DFT results

RaLi₂GeSe₄ [I-42m, #121] was studied in DFT (PBEsol), where its elastic Debye temperature equals 207.0 K.

Within DFT (PBEsol), ZrScSr₂O₆ [P2₁/c, #14] is found to have an elastic Debye temperature of 508.9 K.

Within PET-OMAD-S (machine-learned potential), Au₄AgMgCa [I-4m2, #119] is found to have an elastic Debye temperature of 195.4 K.

Sc₃Y₃SiSe₃S₂ [P1, #1] was studied in PET-MAD-S 1.6 (machine-learned potential), where its elastic Debye temperature equals 385.2 K.

Within HSE06 hybrid DFT, V5W3 [Cmmm] is found to have an elastic Debye temperature of 329.0 K.

Cs2TaBr3ClI2 [Fmm2] was studied in r2SCAN meta-GGA, where its elastic Debye temperature equals 110.5 K.

In₂PAs [Pca2₁, #29] was studied in PET-OMAD-S (machine-learned potential), where its elastic Debye temperature equals 264.6 K.

Within HSE06 hybrid DFT, AuNb₂ [Fmmm, #69] is found to have an elastic Debye temperature of 246.0 K.